{"formula": "CaPdBN", "sg": "P4/nmm", "xc": "PBEsol", "ratio of the resistivity along the least conductive direction to that along the most conductive": 3.37, "ρ_el-ph (T = 300 K, lowest-resistivity direction) [uOhm cm]": 44.38, "electrical resistivity of a square nanowire 8 nm wide at 300 K [uOhm cm]": 74.4, "Drude transport lifetime τ_tr at T = 300 K [fs]": 15.2, "plasma frequency (PBEsol) [eV]": 2.36, "Ziman resistivity ρ_e-ph at T = 77 K [uOhm cm]": 3.97}
{"formula": "MgAl2Si2", "sg": "P-3m1", "xc": "PBEsol", "ratio of the resistivity along the least conductive direction to that along the most conductive": 1.06, "ρ_el-ph (T = 300 K, lowest-resistivity direction) [uOhm cm]": 45.22, "electrical resistivity of a square nanowire 8 nm wide at 300 K [uOhm cm]": 82.1, "Drude transport lifetime τ_tr at T = 300 K [fs]": 12.2, "plasma frequency (PBEsol) [eV]": 2.95, "Ziman resistivity ρ_e-ph at T = 77 K [uOhm cm]": 7.26}
{"formula": "CeHf3N4", "sg": "R-3m", "xc": "PBEsol", "ratio of the resistivity along the least conductive direction to that along the most conductive": 1.08, "ρ_el-ph (T = 300 K, lowest-resistivity direction) [uOhm cm]": 12.54, "electrical resistivity of a square nanowire 8 nm wide at 300 K [uOhm cm]": 26.0, "Drude transport lifetime τ_tr at T = 300 K [fs]": 14.8, "plasma frequency (PBEsol) [eV]": 5.01, "Ziman resistivity ρ_e-ph at T = 77 K [uOhm cm]": 1.42}
{"formula": "ThPd2Ge2", "sg": "I4/mmm", "xc": "PBEsol", "ratio of the resistivity along the least conductive direction to that along the most conductive": 2.43, "ρ_el-ph (T = 300 K, lowest-resistivity direction) [uOhm cm]": 13.42, "electrical resistivity of a square nanowire 8 nm wide at 300 K [uOhm cm]": 22.0, "Drude transport lifetime τ_tr at T = 300 K [fs]": 9.2, "plasma frequency (PBEsol) [eV]": 4.90, "Ziman resistivity ρ_e-ph at T = 77 K [uOhm cm]": 4.55}
{"formula": "NiAs-type NbS", "xc": "PBEsol", "ratio of the resistivity along the least conductive direction to that along the most conductive": 1.05, "ρ_el-ph (T = 300 K, lowest-resistivity direction) [uOhm cm]": 33.46, "electrical resistivity of a square nanowire 8 nm wide at 300 K [uOhm cm]": 42.4}
{"formula": "Pa2NiSi3", "sg": "P-6m2", "xc": "PBEsol", "ratio of the resistivity along the least conductive direction to that along the most conductive": 3.13, "ρ_el-ph (T = 300 K, lowest-resistivity direction) [uOhm cm]": 15.82, "electrical resistivity of a square nanowire 8 nm wide at 300 K [uOhm cm]": 27.2}
{"formula": "Pd3Pb2S2", "sg": "R-3m", "xc": "PBEsol", "ratio of the resistivity along the least conductive direction to that along the most conductive": 1.70, "ρ_el-ph (T = 300 K, lowest-resistivity direction) [uOhm cm]": 63.83, "electrical resistivity of a square nanowire 8 nm wide at 300 K [uOhm cm]": 137.7, "Drude transport lifetime τ_tr at T = 300 K [fs]": 13.5, "plasma frequency (PBEsol) [eV]": 2.03, "Ziman resistivity ρ_e-ph at T = 77 K [uOhm cm]": 18.26}
{"formula": "ZrRh", "sg": "Cmcm", "xc": "PBEsol", "ratio of the resistivity along the least conductive direction to that along the most conductive": 3.89, "ρ_el-ph (T = 300 K, lowest-resistivity direction) [uOhm cm]": 13.82, "electrical resistivity of a square nanowire 8 nm wide at 300 K [uOhm cm]": 21.6, "Drude transport lifetime τ_tr at T = 300 K [fs]": 15.8, "plasma frequency (PBEsol) [eV]": 3.87, "Ziman resistivity ρ_e-ph at T = 77 K [uOhm cm]": 3.87}
{"formula": "RhHg2", "sg": "P4/mmm", "xc": "PBEsol", "ratio of the resistivity along the least conductive direction to that along the most conductive": 1.72, "ρ_el-ph (T = 300 K, lowest-resistivity direction) [uOhm cm]": 4.36, "electrical resistivity of a square nanowire 8 nm wide at 300 K [uOhm cm]": 20.1, "Drude transport lifetime τ_tr at T = 300 K [fs]": 33.6, "plasma frequency (PBEsol) [eV]": 5.36, "Ziman resistivity ρ_e-ph at T = 77 K [uOhm cm]": 1.04}
{"formula": "Lu2SnI2", "sg": "P-3m1", "xc": "PBEsol", "ratio of the resistivity along the least conductive direction to that along the most conductive": 16.39, "ρ_el-ph (T = 300 K, lowest-resistivity direction) [uOhm cm]": 60.54}
{"formula": "RuPtBe2", "sg": "Fm-3m", "xc": "PBEsol", "ratio of the resistivity along the least conductive direction to that along the most conductive": 1.00, "ρ_el-ph (T = 300 K, lowest-resistivity direction) [uOhm cm]": 8.38, "electrical resistivity of a square nanowire 8 nm wide at 300 K [uOhm cm]": 14.3}
{"formula": "YbNi2P2", "sg": "I4/mmm", "xc": "PBEsol", "ratio of the resistivity along the least conductive direction to that along the most conductive": 1.90, "ρ_el-ph (T = 300 K, lowest-resistivity direction) [uOhm cm]": 6.92, "electrical resistivity of a square nanowire 8 nm wide at 300 K [uOhm cm]": 15.9, "Drude transport lifetime τ_tr at T = 300 K [fs]": 27.1, "plasma frequency (PBEsol) [eV]": 4.22, "Ziman resistivity ρ_e-ph at T = 77 K [uOhm cm]": 1.29}
{"formula": "NiSbAs", "sg": "Pmn21", "xc": "PBEsol", "ratio of the resistivity along the least conductive direction to that along the most conductive": 1.31, "ρ_el-ph (T = 300 K, lowest-resistivity direction) [uOhm cm]": 13.22, "electrical resistivity of a square nanowire 8 nm wide at 300 K [uOhm cm]": 25.6, "Drude transport lifetime τ_tr at T = 300 K [fs]": 14.1, "plasma frequency (PBEsol) [eV]": 4.72, "Ziman resistivity ρ_e-ph at T = 77 K [uOhm cm]": 2.50}
{"formula": "Pd5AgP", "sg": "P4/mmm", "xc": "PBEsol", "ratio of the resistivity along the least conductive direction to that along the most conductive": 1.32, "ρ_el-ph (T = 300 K, lowest-resistivity direction) [uOhm cm]": 8.64, "electrical resistivity of a square nanowire 8 nm wide at 300 K [uOhm cm]": 22.1}
{"formula": "ScAu4", "sg": "I4/m", "xc": "PBEsol", "ratio of the resistivity along the least conductive direction to that along the most conductive": 1.04, "ρ_el-ph (T = 300 K, lowest-resistivity direction) [uOhm cm]": 9.43, "electrical resistivity of a square nanowire 8 nm wide at 300 K [uOhm cm]": 25.6}
{"formula": "BaIrP", "sg": "P213", "xc": "PBEsol", "ratio of the resistivity along the least conductive direction to that along the most conductive": 1.00, "ρ_el-ph (T = 300 K, lowest-resistivity direction) [uOhm cm]": 66.69, "electrical resistivity of a square nanowire 8 nm wide at 300 K [uOhm cm]": 105.9}